Calculated properties

| formula | space group | case | method | result |
|---|---|---|---|---|
| TiPtSi₄ | R-3m, #166 | - | PET-OMat-S (machine-learned potential) | frequency of the lowest Γ-point optical mode (negative values denote imaginary frequencies) 76.18 cm^-1 |
| ordered AlP₀.₂As₀.₈ | I-4, #82 | -4.5% (001) biaxial strain, out-of-plane dimension fixed | DFT-PBEsol | frequency of the lowest Γ-point optical mode (negative values denote imaginary frequencies) 100.5 cm^-1 |
| wurtzite Si₀.₅Ge₀.₅ | - | - | PET-MAD-S 1.6 (machine-learned potential) | frequency of the lowest Γ-point optical mode (negative values denote imaginary frequencies) 81.87 cm^-1 |
| Y2O2Te | I4/mmm | - | DFT-PBE | frequency of the lowest Γ-point optical mode (negative values denote imaginary frequencies) 61.90 cm^-1; relative permittivity εr (electronic contribution, averaged over directions) 7.417; mean long-wavelength refractive index 2.723; birefringence Δn (ne − no) -0.457 |
| hexagonal-diamond Ge | P63/mmc | - | DFT-r2SCAN | frequency of the lowest Γ-point optical mode (negative values denote imaginary frequencies) 57.87 cm^-1 |
| Bi₂SeTe₂ | - | ultrathin sheet | DFT (LDA) | frequency of the lowest Γ-point optical mode (negative values denote imaginary frequencies) 42.31 cm^-1 |
| ordered K₀.₅Rb₀.₅Au | Fm-3m, #225 | -2.4% (001) biaxial strain, out-of-plane dimension fixed | MACE-MPA-0 (machine-learned potential) | frequency of the lowest Γ-point optical mode (negative values denote imaginary frequencies) 26.24 cm^-1 |
| CdO | Fm-3m | +1.6% uniaxial strain along [110] | DFT-r2SCAN | frequency of the lowest Γ-point optical mode (negative values denote imaginary frequencies) 252.0 cm^-1 |